Crystal; Case; Method; Remark; Result
gaseous CoCl(CO)2; name: dicarbonylchlorocobalt; ωB97M-V//ωB97X-D3(BJ); -; "Co 3d character of the orbital vacated on vertical ionization 76 %; Cl 3p character of the orbital vacated on vertical ionization 13 %; C 2p character of the orbital vacated on vertical ionization 6 %; O 2p character of the orbital vacated on vertical ionization 4 %; hole-orbital RMS radius (vertical ionisation) 1.3 angstrom"
gaseous Co(EtCp); name: (ethylcyclopentadienyl)cobalt; ωB97M-V//ωB97X-D3(BJ); -; "Co 3d character of the orbital vacated on vertical ionization 92 %; C 2p character of the orbital vacated on vertical ionization 6 %; hole-orbital RMS radius (vertical ionisation) 1.0 angstrom"
gaseous Co(CO)(NO)(CNMe); name: carbonyl(methyl isocyanide)(nitrosyl)cobalt; ωB97M-V//ωB97X-D3(BJ); spin-contaminated; "Co 3d character of the orbital vacated on vertical ionization 73 %; N 2p character of the orbital vacated on vertical ionization 12 %; O 2p character of the orbital vacated on vertical ionization 6 %; hole-orbital RMS radius (vertical ionisation) 1.3 angstrom"
gaseous Co(O2CH)2; name: bis(formato)cobalt; ωB97M-V//ωB97X-D3(BJ); -; "Co 3d character of the orbital vacated on vertical ionization 90 %; Co 4s character of the orbital vacated on vertical ionization 5 %; hole-orbital RMS radius (vertical ionisation) 0.9 angstrom"